Computed values

Within r2SCAN+U, FeLiP3O9 (P212121) is found to have a bulk modulus of 77 GPa.
Pd9Nb2Sb (P4/mmm) was studied in r2SCAN, where its resistivity times mean free path along worst axis equals 46.4 ×10⁻¹⁶ Ω m².
NbSrSi2O7 (C2) was studied in r2SCAN, where its magnetisation equals 0.084 T.
Within r2SCAN, Al3PtSc3Si2 (P-62m) is found to have a resistivity times mean free path along worst axis of 25.1 ×10⁻¹⁶ Ω m².
Within r2SCAN, Y3Rh2Ge2 (Pbcm) is found to have a mean Bader basin volume (Y) of 16.2 Å³, a mean Bader basin volume (Rh) of 23.5 Å³ and a mean Bader basin volume (Ge) of 24.2 Å³.
Within r2SCAN, ZnRh3La2As4 (P-4m2) is found to have a volume of 19 Å³/atom.
BiPd2Y2 (P4/mbm) was studied in r2SCAN, where its field gradient Vzz (Y) equals 6.12 ×10²¹ V/m², its field gradient's asymmetry (Y) equals 0.83, its field gradient Vzz (Pd) equals 9.20 ×10²¹ V/m², its field gradient's asymmetry (Pd) equals 0.74, its quadrupole coupling size (Pd) equals 147 MHz and its highest NQR line (Pd) equals 40.5 MHz.
Within r2SCAN, Zn2Pd9W (P4/mmm) is found to have a bulk modulus of 184 GPa.
Sc2(HPO3)3 (P63/m) was studied in r2SCAN, where its quadrupole coupling size (H) equals 0.122 MHz, its highest NQR line (H) equals 0.091 MHz, its field gradient Vzz (P) equals -2.29 ×10²¹ V/m² and its field gradient's asymmetry (P) equals 0.50.
Within r2SCAN + SOC, Sr3ScBi3 (C2/m) is found to have a valence spin splitting of 0.00 meV, a valence spin splitting coefficient α of 0.00 eV Å, a conduction spin splitting of 0.00 meV and a conduction spin splitting coefficient α of 0.00 eV Å.
SnAl2Sc5 (I4/mcm) was studied in r2SCAN, where its unscreened plasma energy of free electrons equals 1.92 eV, its least unscreened plasma energy over polarisations equals 1.80 eV, its lowest plasmon equals 14.01 eV, its plasmonic quality −ε1/ε2 at 633 nm equals 0.21, its sunlight absorbed by an opaque piece equals 45 % and its daylight through a 10 nm film equals 37 %.
GaCrV2 (Ama2) was studied in r2SCAN, where its electrons per atom (filled shells, Ga 4p) equals 2.7 and its band centre from the Fermi level (filled shells, Ga 4p) equals -2.99 eV.
NaK2IBr6 (P-1) was studied in r2SCAN+rVV10, where its quadrupole coupling size (Na) equals 1.89 MHz, its highest NQR line (Na) equals 0.968 MHz, its field gradient Vzz (I) equals -146 ×10²¹ V/m², its field gradient's asymmetry (I) equals 0.21, its quadrupole coupling size (I) equals 2432 MHz and its highest NQR line (I) equals 724 MHz.
Within r2SCAN+rVV10, AgK2As (Cmcm) is found to have a formation energy of -0.5 eV/atom.
Within r2SCAN+U, UK2RbBr6 (R3) is found to have a formation energy of -1.9 eV/atom.
Al4Fe2Zn3O12 (C2/m) was studied in r2SCAN+U, where its bulk modulus equals 201 GPa.